Calculated properties

Calculations on monoclinic Cu1 Ge3 Sc3 (C2/m) with r²SCAN yield a bare plasma frequency ω_pl of 1.99 eV, a Fermi-surface rms average of v_F of 2.49 ×10⁵ m/s, a product of electrical resistivity ρ and carrier mean free path λ of 35.2 ×10⁻¹⁶ Ω m², a plasma frequency along the direction where it is lowest of 1.63 eV, a largest principal value of ω_p of 2.44 eV and a figure of merit ρλ along the optimal transport axis of 23.9 ×10⁻¹⁶ Ω m².
Calculations on tetragonal Cl5 F1 K2 Re1 (I4mm) with r2SCAN+rVV10 yield an E_f of -1.80 eV atom⁻¹.
Calculations on monoclinic Au2 Ga8 Pd1 (C2/m) with r²SCAN yield a real part of the dielectric function at 633 nm of -24 and an imaginary part of the dielectric constant at a wavelength of 633 nm of 24.
With r²SCAN, we obtain for orthorhombic Hf2 Ni4 Sc1 Si4 (Immm) an electronic density of states at the Fermi level N(E_F) of 0.57 per eV per atom.
With r²SCAN, we obtain for HfZrGa6 (P4/mmm) a zirconium electric field gradient (V_zz) of 0.82 ×10²¹ V/m², an asymmetry parameter of the electric field gradient at Zr of 0.00, a Zr quadrupolar coupling constant C_Q (absolute value) of 3.48 MHz and a position of the highest-frequency peak in the zirconium NQR spectrum of 1.05 MHz.
Calculations on triclinic C38H30S2 (P-1) with r2SCAN+rVV10 shifted to the HSE06 gap yield a refractive index in the long-wavelength limit of 2.21, an ε_∞ of 4.86, a n at 589 nm of 1.27, a birefringence Δn at long wavelengths of 1.055, a birefringence (λ = 589 nm) of 2.094 and a direct optical absorption onset E_onset at 1 μm⁻¹ of 1.56 eV.
Calculations on orthorhombic Ca2 Ni1 Pt1 Zn1 (Imm2) with r²SCAN yield an electronic density of states at the Fermi level N(E_F) of 0.45 per eV per atom.
With r²SCAN, we obtain for SrPt2Cu3 (P6/mmm) a N_4d(E_F) of Sr in states/(eV·Sr atom) of 0.23, a N_5d(E_F) of Pt in states/(eV·Pt atom) of 0.25 and a N_3d(E_F) of Cu in states/(eV·Cu atom) of 0.11.